First-principles data

We ran DFT-PBEsol on Mo and found that its electronic density of states near the Fermi level (within about 0.2 eV) is 0.629 states/eV per atom and its mean Fermi speed is 7.762 10⁵ m/s.

We ran WC on the RhAl<sub>3</sub>(110) surface (space group No. 123) (thickness t = 10.1 Å) and found that its electronic density of states near the Fermi level (within about 0.2 eV) is 0.601 states/eV per atom.

We ran PBE+D3(BJ) on a sheet of MoReS2Te2 (space group Cm) (2 layers) and found that its electronic density of states near the Fermi level (within about 0.2 eV) is 0.429 states/eV per atom.

When the WC-type TaAs(11-20) surface (thickness t = 10.1 Å) is calculated with DFT-PBEsol (remark: doubtful), the electronic density of states near the Fermi level (within about 0.2 eV) is 0.345 states/eV per atom.

When a film, in (100) orientation, of CoPt<sub>2</sub>Ni<sub>3</sub> (approximately 13 Å thick, indexed in the ordered unit cell, with Pd on the outermost Pt sites) is calculated with DFT-PBE, the electronic density of states near the Fermi level (within about 0.2 eV) is 1.389 states/eV per atom, the spin polarisation near the Fermi level is -73.80 % and the maximum site-projected spin moment is 2.031 Bohr magnetons.

When the (010) surface of CaZrCo4Si4 (space group C2/m) (3.8 Å film) is calculated with DFT-r2SCAN, the electronic density of states near the Fermi level (within about 0.2 eV) is 0.990 states/eV per atom.

When the trigonal Ti<sub>2</sub>C(11-20) surface (space group No. 166) (thickness t = 7.7 Å) is calculated with DFT (LDA), the electronic density of states near the Fermi level (within about 0.2 eV) is 0.979 states/eV per atom.

We ran PBE+D3(BJ) on ordered Ta<sub>2</sub>Se<sub>0.5</sub>S<sub>0.5</sub> (space group No. 99) and found that its electronic density of states near the Fermi level (within about 0.2 eV) is 0.514 states/eV per atom.

We ran r²SCAN+D3(BJ) on the Li<sub>3</sub>Cd(110) surface (space group No. 225) (thickness t = 13.9 Å) and found that its electronic density of states near the Fermi level (within about 0.2 eV) is 0.441 states/eV per atom.

When the B33 ZrNi(001) surface (space group No. 63) (thickness t = 10.0 Å) is calculated with DFT (LDA), the electronic density of states near the Fermi level (within about 0.2 eV) is 0.860 states/eV per atom.

When an isolated sheet of ZrTe<sub>2</sub> (space group No. 164) (N = 2 layers) is calculated with DFT (LDA), the electronic density of states near the Fermi level (within about 0.2 eV) is 0.333 states/eV per atom.

When the D022 VPd<sub>3</sub>(100) surface (space group No. 139) (thickness t = 3.8 Å) is calculated with DFT-PBEsol, the electronic density of states near the Fermi level (within about 0.2 eV) is 1.177 states/eV per atom, the spin polarisation near the Fermi level is 27.41 % and the maximum site-projected spin moment is 1.120 Bohr magnetons.

When the TaRe(100) surface (space group No. 65) (thickness t = 7.9 Å) is calculated with DFT-PBE, the electronic density of states near the Fermi level (within about 0.2 eV) is 1.037 states/eV per atom.

We ran DFT-r2SCAN on the TaN(10-10) surface (space group No. 194) (thickness t = 10.1 Å) and found that its electronic density of states near the Fermi level (within about 0.2 eV) is 0.266 states/eV per atom.

We ran DFT-PBE on NbW (space group No. 67) and found that its electronic density of states near the Fermi level (within about 0.2 eV) is 0.649 states/eV per atom.

We ran DFT (LDA) on the ZrTi<sub>2</sub>(11-20) surface (space group No. 187) (thickness t = 4.7 Å) and found that its electronic density of states near the Fermi level (within about 0.2 eV) is 1.586 states/eV per atom.

When a film, in (110) orientation, of HfZrZn (with a thickness of about 9 Å) is calculated with DFT (LDA), the electronic density of states near the Fermi level (within about 0.2 eV) is 1.051 states/eV per atom.

We ran vdW-DF-C09 on a sheet of 1T-CrTe2 (space group P-3m1) (2 layers) and found that its electronic density of states near the Fermi level (within about 0.2 eV) is 0.601 states/eV per atom, its spin polarisation near the Fermi level is 49.19 % and its maximum site-projected spin moment is 2.698 Bohr magnetons.

When the B2 BeNi(110) surface (thickness t = 5.5 Å) is calculated with r²SCAN+rVV10, the electronic density of states near the Fermi level (within about 0.2 eV) is 0.413 states/eV per atom.

When the (010) surface of Hf4CN (space group Cmmm) (11.4 Å film) is calculated with DFT-PBE, the electronic density of states near the Fermi level (within about 0.2 eV) is 0.743 states/eV per atom.

When the L12 Pt<sub>3</sub>Zn(111) surface (thickness t = 4.5 Å) is calculated with DFT-PBEsol, the electronic density of states near the Fermi level (within about 0.2 eV) is 1.045 states/eV per atom.

When the beta-tin-type InSb(100) surface (thickness t = 11.6 Å) is calculated with DFT-PBEsol, the electronic density of states near the Fermi level (within about 0.2 eV) is 0.489 states/eV per atom.

When the Ba<sub>2</sub>InBi(110) surface (space group No. 38) (thickness t = 3.6 Å) is calculated with DFT-PBE, the electronic density of states near the Fermi level (within about 0.2 eV) is 0.842 states/eV per atom.

We ran DFT-PBEsol on the HfN(10-10) surface (space group No. 194) (thickness t = 5.4 Å) and found that its electronic density of states near the Fermi level (within about 0.2 eV) is 0.342 states/eV per atom.